Computed values

Calculations on SrCaHgF6 (space group Imm2) with TASK yield a CBM effective mass of 1.02 m_0.
With r2SCAN+rVV10+SOC, we obtain for CdCaBr2 (space group No. 166) a CBM effective mass of 0.39 m_0.
With SCAN, we obtain for Ag2SrS2 (space group No. 164) a CBM effective mass of 0.19 m_0.
With PBEsol, we obtain for Ba2TcH7 (space group Cm) (remark: doubtful) a CBM effective mass of 0.86 m_0.
Calculations on TlK2NaBr4 (space group No. 65) with PBEsol (remark: doubtful) yield a CBM effective mass of 0.48 m_0.
Calculations on InTlCl3 (space group No. 146) with PBEsol yield a CBM effective mass of 0.49 m_0.
With PBEsol, we obtain for Ga5InP6 (space group No. 146) a CBM effective mass of 0.16 m_0.
Calculations on CaMgTe2 (space group R-3m) with LDA yield a CBM effective mass of 0.29 m_0.